At the r2SCAN meta-GGA level, a-ZnO-SnO2-Al2O3-Ga2O3 (molar ratio 72.2:16.7:7.2:3.9) (remark: a learned potential made the glass) shows a DC dielectric constant of 13.1.
According to r2SCAN meta-GGA, a-In0.78Ga0.22O1.5 (remark: a learned potential made the glass) has a DC dielectric constant of 15.9.
At the r2SCAN meta-GGA level, a-SiO2-MgO-Al2O3 (molar ratio 55:39.2:5.8) (remark: a learned potential made the glass) shows a DC dielectric constant of 6.38.
At the r2SCAN meta-GGA level, a-Ta2O5-Al2O3-SiO2 (molar ratio 44.7:30.7:24.6) (remark: a learned potential made the glass) shows a DC dielectric constant of 10.7.
According to r2SCAN meta-GGA, a-S58As27In15 (remark: a learned potential made the glass) has a DC dielectric constant of 13.1.
According to r2SCAN meta-GGA, a-La2O3-HfO2-ZrO2 (molar ratio 46:30.7:23.4) (remark: a learned potential made the glass) has a DC dielectric constant of 23.0.
At the r2SCAN meta-GGA level, a-Se36Sb33Te31 (remark: a learned potential made the glass) shows a DC dielectric constant of 32.8.
At the r2SCAN meta-GGA level, amorphous Al46Hf21Ti18Zr15 oxide (remark: a learned potential made the glass) shows a DC dielectric constant of 14.3.